Calculated properties

When the reaction Ru(C6H6)(chd) → Ru(chd)* + C6H6* (Ru(C6H6)(chd) = (benzene)(1,3-cyclohexadiene)ruthenium) on clean Ru(0001) surface (1.01 nm² cell, gas at 10 Pa) is calculated with transition-state theory on rev-vdW-DF2//r2SCAN+rVV10 (remark: this method missed its lab check on sticking probabilities; a higher saddle may lie on the way; crowded by its periodic images; the adsorbed molecule has a nearly broken bond; the saddle covers only part of the step; with estimated vibrations), the lg(k/s⁻¹) for the reaction starting from the adsorbed state, 250 °C is 5.2.
When the reaction O-H* + Ru(cymene)(chd) → O-Ru(chd)(cymene·H)* (Ru(cymene)(chd) = (1,3-cyclohexadiene)(p-cymene)ruthenium) on amorphous HfO2 with 6.7 OH per nm² (1.19 nm² cell, gas at 10 Pa) is calculated with transition-state theory on optB88-vdW//r2SCAN+rVV10 (remark: r2SCAN+rVV10 missed its lab check on sticking probabilities; a lower path may exist; one patch of a glass that a learned potential made; with estimated vibrations), the lg(k/s⁻¹) for the reaction starting from the adsorbed state, 250 °C is -1.9.
We ran transition-state theory on HSE06-D3(BJ)//r2SCAN+rVV10 on the reaction CoCp(CO)2 → CoC7H5O2* (in which the surface's Si-N bond parts; CoCp(CO)2 = dicarbonyl(cyclopentadienyl)cobalt) on a-Si3N4 with an areal density of 4.3 per nm² for NH2 and 4.3 per nm² for NH (1.16 nm² cell, gas at 10 Pa) (remark: r2SCAN+rVV10 missed its lab check on sticking probabilities; its edge-sharing tetrahedra may be unusually reactive; one patch of a glass that a learned potential made; the slab has a lower form; with estimated vibrations) and found that its lg(k/s⁻¹) for the reaction starting from the adsorbed state, 250 °C is -4.6.
We ran transition-state theory on optB88-vdW//r2SCAN+rVV10 on the reaction [C2H5O]* + Hf(NMe2)4 → NMe2* + [C2H5O]Hf(NMe2)3 (Hf(NMe2)4 = tetrakis(dimethylamido)hafnium) at a full inhibitor layer of ethanol (bound by EtOH → C2H5O* + ½ H2; 5.9 per nm²), less one molecule per cell, on clean Mo(110) surface (1.54 nm² cell, gas at 10 Pa) (remark: not checked against measurements; from a constrained structure, not a true saddle; the reference layer relaxed to a lower form; the top may be a constrained point on the way into the layer; with estimated vibrations) and found that its lg(k/s⁻¹) for the reaction starting from the adsorbed state, 250 °C is -15.4.
We ran transition-state theory on ωB97M-V//r2SCAN+rVV10 on the reaction [C4H9S]* + Hf(NMe2)4 → NMe2* + [C4H9S]Hf(NMe2)3 (Hf(NMe2)4 = tetrakis(dimethylamido)hafnium) at a full inhibitor layer of butanethiol (bound by BuSH → C4H9S* + H*; 0.7 per nm²) on amorphous SiO2 after drying, with exposed, strained Si and a free OH coverage of 1.4 per nm² (1.45 nm² cell, gas at 10 Pa) (remark: not checked against measurements; an unconfirmed saddle; one patch of a glass that a learned potential made; the slab has a lower form; with estimated vibrations) and found that its lg(k/s⁻¹) for the reaction starting from the adsorbed state, 250 °C is -4.6.
We ran transition-state theory on ωB97M-V//r2SCAN+rVV10 on the reaction BuNH2 → C4H10N* + H* (by N-H scission; BuNH2 = butylamine) on amorphous Al2O3 with 7.2 OH per nm² (1.11 nm² cell, gas at 10 Pa) (remark: r2SCAN+rVV10 missed its lab check on sticking probabilities; one patch of a glass that a learned potential made; the slab has a lower form; with estimated vibrations) and found that its lg(k/s⁻¹) for the reaction starting from the adsorbed state, 250 °C is -0.3.
We ran transition-state theory on optB88-vdW//r2SCAN+rVV10 on the reaction HfCp(NMe2)3 → Hf(C5H5)(NMe2)2* + NMe2* (HfCp(NMe2)3 = (cyclopentadienyl)tris(dimethylamido)hafnium) at a full inhibitor layer of butanal (bound by butanal → C4H7O* + ½ H2; 4.0 per nm²) on clean W(110) surface (1.48 nm² cell, gas at 10 Pa) (remark: not checked against measurements; from a constrained structure, not a true saddle; the inhibitors move aside, over an unknown barrier; with estimated vibrations) and found that its lg(k/s⁻¹) for the reaction starting from the adsorbed state, 250 °C is -26.8.